Simulation summary

According to PBEsol, InNbTi2 [P4/mmm, #123] has a K0 of 121 GPa. According to r²SCAN, BaCuSn3 [I4mm, #107] (+1% equibiaxial strain in (100)) (remark: without LO-TO splitting) has an ω_max(Γ) of 160 1/cm. At the GAM level, Pt3V [Pm-3m, #221] (uniaxial [001] strain of -1.5%) shows a wavenumber of the lowest-lying optical phonon at the Brillouin zone centre (negative if imaginary) of 125.5 1/cm. At the PBEsol level, LiInO2 [R-3m] shows a K0 of 103 GPa. According to WC, Ag2Zn [I4/mmm, #139] (+2.4% biaxial strain parallel to (100), zero out-of-plane strain) has a DOS within ~0.2 eV of EF of 0.289 states/eV per atom and a mean Fermi speed of 11.43 10⁵ m/s. At the HSE06 level, platinum ditelluride (PtTe2) [P-3m1, #164] (uniaxial [11-20] strain of -0.5%) shows a wavenumber of the lowest-lying optical phonon at the Brillouin zone centre (negative if imaginary) of 116.3 1/cm. According to r²SCAN, AlGaHgSe4 [I-4, #82] has a ΔEf of -0.72 eV per atom. According to PET-OMAD-S (machine-learned potential), Pt6SnZr [Fm-3m, #225] has a polycrystalline transverse sound velocity of 2.154 km s⁻¹ and a θD^el of 285.4 K. According to LDA, FeMnRu4Ta2 [I4/mmm, #139] (remark: doubtful: it includes the strain energy of another functional's geometry) has a ΔEf of -0.07 eV per atom. According to LDA (VWN), VW [Fd-3m] (+1.5% biaxial strain in the (111) plane, other dimensions held) has a DOS within ~0.2 eV of EF of 0.934 states/eV per atom and a mean Fermi speed of 4.991 10⁵ m/s. According to PBEsol, Mg2Sn4S5Se [Pmm2] has a cell volume per atom of 22.4 Å3/atom. According to GAM, GeHfNi2 [P6_3/mmc, #194] has a DOS within ~0.2 eV of EF of 0.624 states/eV per atom.